Computed values

Compound	Space group	Case	Functional	Remark	Result
SSeTa	-	free-standing 2D crystal	PBEsol	-	D(E) averaged from about 0.2 eV below to about 0.2 eV above EF 0.767 states/eV per atom
tetragonal CNTaZr	P4/mmm, tetragonal	-	WC	-	D(E) averaged from about 0.2 eV below to about 0.2 eV above EF 0.331 states/eV per atom; ⟨vF⟩ 8.682 10⁵ m/s
Hf₃S₃Se₅Ta	-	free-standing 2D crystal, +2% biaxial strain in its plane	r2SCAN	-	D(E) averaged from about 0.2 eV below to about 0.2 eV above EF 0.304 states/eV per atom
orthorhombic titanium monosilicide	Cmmm, orthorhombic	-4.5% biaxial strain in the (001) plane, other dimensions held	SCAN	-	D(E) averaged from about 0.2 eV below to about 0.2 eV above EF 0.451 states/eV per atom
WC-type tungsten mononitride	-	-	PBEsol	-	D(E) averaged from about 0.2 eV below to about 0.2 eV above EF 0.492 states/eV per atom; ⟨vF⟩ 7.331 10⁵ m/s; orientationally averaged unscreened plasma frequency 8.506 eV; ħω_p,ab 8.274 eV; c-axis unscreened plasma energy 8.953 eV; directionally averaged resistivity–mean free path product 5.212 10⁻¹⁶ Ω m²
TiNbNi4Al2	P4/mmm	on the lattice of TiNbRu4Al2	PBEsol	-	D(E) averaged from about 0.2 eV below to about 0.2 eV above EF 0.907 states/eV per atom
rhombohedral C₃W₂Zr₂	R3m, rhombohedral	+1% biaxial strain in the (0001) plane	r2SCAN+rVV10	-	D(E) averaged from about 0.2 eV below to about 0.2 eV above EF 0.441 states/eV per atom
hexagonal HfN₂V	P6̄m2, hexagonal	+2.4% biaxial strain in the (0001) plane	PBE	-	D(E) averaged from about 0.2 eV below to about 0.2 eV above EF 0.597 states/eV per atom; ⟨vF⟩ 2.935 10⁵ m/s; strain energy per atom 19.82 meV atom⁻¹; mean in-plane stress σ∥ (positive = tensile) 12.46 GPa
orthorhombic FeGe₂Mn₅	Amm2, orthorhombic	+3% shear strain between [100] and [010]	PBEsol	-	D(E) averaged from about 0.2 eV below to about 0.2 eV above EF 0.831 states/eV per atom; spin polarization near the Fermi level 22.93 %; largest on-site spin moment 1.610 μ_B; strain energy per atom 2.469 meV atom⁻¹; tangential stress 2.256 GPa
Ba2CuWO6	Fm-3m	-	LAK	-	D(E) averaged from about 0.2 eV below to about 0.2 eV above EF 0.411 states/eV per atom
rhombohedral Sb₃ScSeTe₂	R3m, rhombohedral	-3% biaxial strain in the (10-10) plane	r2SCAN	doubtful	D(E) averaged from about 0.2 eV below to about 0.2 eV above EF 0.166 states/eV per atom
orthorhombic ordered NiGe₀.₅Si₀.₅	Pmc2₁, orthorhombic	-1.5% uniaxial strain along [010]	PBEsol	-	D(E) averaged from about 0.2 eV below to about 0.2 eV above EF 0.259 states/eV per atom; strain energy per atom 1.020 meV atom⁻¹; uniaxial stress (+ tensile, − compressive) -1.744 GPa
rhombohedral NbSTe	R3m, rhombohedral	-	PBE+D3(BJ)	-	D(E) averaged from about 0.2 eV below to about 0.2 eV above EF 0.828 states/eV per atom; ⟨vF⟩ 3.279 10⁵ m/s
rhombohedral CoNiO₃	R3̄, rhombohedral	-	LDA	-	D(E) averaged from about 0.2 eV below to about 0.2 eV above EF 0.804 states/eV per atom; largest on-site spin moment 0.000 μ_B
trigonal AuLiSn₂	P3̄m1, trigonal	-	optB86b-vdW	-	D(E) averaged from about 0.2 eV below to about 0.2 eV above EF 0.357 states/eV per atom; ⟨vF⟩ 9.527 10⁵ m/s
HfMoN2	P-3m1	-4.5% biaxial strain in the (0001) plane	PW91	-	D(E) averaged from about 0.2 eV below to about 0.2 eV above EF 0.220 states/eV per atom; ⟨vF⟩ 4.063 10⁵ m/s